Formula & Space group & Theory & Remark & Energy of mixing from CaY3In8 and CaLa3In8 in the R3m structure [meV/atom] \\
\hline
CaLaY₂In₈ & R3m, No. 160 & mBEEF & doubtful: it includes the strain energy of another functional's geometry & 8.835 \\